Computed values

Task: estimate the r2SCAN+rVV10 with PBEsol's Born charges and ε∞ result for TiO₂ in the rutile structure with Ti partially replaced by Ga and Sb (1 and 1, respectively, in 8 formula units) (stress-free orthorhombic cell (Imm2), most stable ordering examined, axes of the rutile prototype with a ≤ b, constant-strain values for one domain at 0 K) (remark: this method missed its lab check; the cell is polar, so this may be a frozen ferroelectric's response; undoped rutile TiO2 comes out much too soft).
Answer: lowest principal value of the static dielectric constant κ 125, second-largest principal static dielectric constant 131 and largest principal static dielectric constant 172